## V_O–H complex near the a-Al2O3/bixbyite In2O3(001) interface, 0.0 Å from interface 2 on the amorphous Al2O3 side
hybrid DFT (HSE06) results
remark: one site in one model; includes a wider rearrangement of the stack; a lower structure may be missing; the passivant doesn't stay bonded at the defect; not checked against measurements
binding energy (positive if bound) relative to interstitial H 4.9 Å into the amorphous Al2O3 (Fermi level at the VBM of bixbyite In2O3): 0.07 eV
binding energy (positive if bound) relative to interstitial H 4.9 Å into the amorphous Al2O3 (Fermi level at mid-gap of bixbyite In2O3): 0.07 eV